Task: estimate the r2SCAN+U result for CoFeIn2GaO7 (space group P63mc).
Answer: magnetic moment 0.00 μB/atom

Task: estimate the r²SCAN result for HfN2 (space group I4/mcm).
Answer: magnetic moment 0.00 μB/atom

Task: estimate the r²SCAN result for Zr₃Nb₂PtSn₂ (space group I4/m).
Answer: magnetic moment 0.00 μB/atom

Task: estimate the r²SCAN result for Ru3H (space group P6322).
Answer: magnetic moment 0.00 μB/atom

Q: What does r²SCAN give for Ba₂SrGe₂ (space group Pm)?
A: The magnetic moment is 0.00 μB/atom.

Task: estimate the GGA-PBEsol result for Ba4TiTa3O12 (space group P4/mmm).
Answer: magnetic moment 0.00 μB/atom

Q: What does r²SCAN give for Ir2PdGe (space group Cm)?
A: The magnetic moment is 0.00 μB/atom.

Task: estimate the r²SCAN result for Na₂GaNb₂N₅ (space group P3m1).
Answer: magnetic moment 0.00 μB/atom

Task: estimate the r2SCAN+rVV10 result for La₅Sb₄P (space group P6₃/mmc).
Answer: magnetic moment 0.00 μB/atom

Q: What does r²SCAN give for hexaiododisilane (space group R3̄)?
A: The magnetic moment is 0.00 μB/atom.

Task: estimate the r²SCAN result for NaLaRu₃OsAs₄ (space group P2).
Answer: magnetic moment 0.00 μB/atom

Task: estimate the HSE06 result for Ba₂Ni₂O₅ (space group R32).
Answer: magnetic moment 0.00 μB/atom

Task: estimate the r2SCAN+U result for Cr2VO5 (space group C2/c).
Answer: magnetic moment 0.03 μB/atom

Task: estimate the r2SCAN+rVV10 result for CdMoTe2 (space group R-3m).
Answer: magnetic moment 0.00 μB/atom

Q: What does r²SCAN give for MgTaO (space group P3̄m1)?
A: The magnetic moment is 0.00 μB/atom.

Q: What does r2SCAN+rVV10 give for Ti2SnO5 (space group Pnma)?
A: The magnetic moment is 0.00 μB/atom.

Task: estimate the r²SCAN result for AgTcO(AsO₄) (space group C2/c).
Answer: magnetic moment 0.00 μB/atom

Task: estimate the r²SCAN result for Lu₃B₅O₁₂ (space group Pmna).
Answer: magnetic moment 0.00 μB/atom

Q: What does r²SCAN give for B₁₇C₅ (space group P1)?
A: The magnetic moment is 0.00 μB/atom.

Task: estimate the r2SCAN+U result for CuZnV₂O₆ (space group Cc) (remark: the magnetic order is undecided).
Answer: magnetic moment 0.10 μB/atom

Task: estimate the r²SCAN result for Mg₂BeO₃ (space group C2/c).
Answer: magnetic moment 0.00 μB/atom

Q: What does HSE06+D3 give for MgCr(CO₃)₂ (space group P1̄)?
A: The magnetic moment is 0.00 μB/atom.

Q: What does r²SCAN give for Ag₂PdAl (space group F4̄3m)?
A: The magnetic moment is 0.00 μB/atom.

Task: estimate the r²SCAN result for TaFe₇C (space group Cmmm).
Answer: magnetic moment 1.87 μB/atom